compound; case; functional; remark; EA [eV]
WMoSe₄; nanosheet; HSE06; -; 3.53
HfSn₃Se₆S₂; nanosheet; PBEsol; -; 5.82
InSe; sheet, +0.75% biaxial strain in its plane; TPSS; -; 4.49
SbAsSeTe₂; nanosheet; HSE06; doubtful; 3.99
TiS3; sheet; LDA; -; 5.39
NiIBr; nanosheet, strained +4% along both in-plane axes; PBEsol; doubtful; 4.88
WSe₂; nanosheet, strained +1% along both in-plane axes; PBE; -; 3.66
MoSeTe; nanosheet, strained +1% along both in-plane axes; LAK; doubtful; 4.55